First-principles data

non-crystalline In–Ga–Zn oxide with [In]:[Ga]:[Zn] = 3:2:1, Ga atom (bonded to 5 O; 3.77 Å from the defect) at interstitial H (charge -1; as H on metal; nearest metals In at 1.8 Å, Ga at 2.5 Å, Zn at 2.7 Å, In at 3.0 Å and Ga at 3.1 Å) | HSE06 on r²SCAN geometries (remark: such values missed their lab check; a learned potential made the glass; usually not the lowest form at this charge) | quadrupole coupling C_Q of ⁷¹Ga: -19.5 MHz
near-interface hydrogen interstitial in a-Al2O3/bixbyite-In2O3(001), 2.1 Å from interface 1 on the bixbyite In2O3 side, q = +1: bonded to 1 O, q = -1: bonded to 1 In | HSE06 hybrid DFT (remark: one site in one model; one charge is only metastable; not converged with the cell's size; its depth differs with its charge; this method missed its lab check) | transition level above valence band of bixbyite In2O3 (+1/-1): 3.81 eV | transition level below conduction band of bixbyite In2O3 (+1/-1): -1.21 eV | transition level above valence band of amorphous Al2O3 (+1/-1): 3.96 eV | transition level below conduction band of amorphous Al2O3 (+1/-1): 1.48 eV
cubic ZrC in Fm-3m, cubic, In impurity, chemical potentials bounded by the elemental phases or spontaneous vacancy formation, competing compounds not considered | r2SCAN meta-GGA (remark: not checked against measurements) | equilibrium activation energy of diffusion as an interstitial, from its most stable site (Zr-rich): 6.92 eV | equilibrium activation energy of diffusion as an interstitial, from its most stable site (C-rich): 7.68 eV
orthorhombic Ca2Pt2Cd in Immm, orthorhombic, monocrystalline with (010) top facet, current flow along [100], zero surface specularity | r²SCAN + a Boltzmann size-effect model (remark: not checked against measurements; its bulk resistivity comes from a calculation that missed its lab check) | thin-film resistivity at 295 K (5 nm thick): 20.2 μΩ cm | thin-film resistivity at 295 K (10 nm thick): 14.4 μΩ cm | thin-film resistivity at 295 K (20 nm thick): 11.4 μΩ cm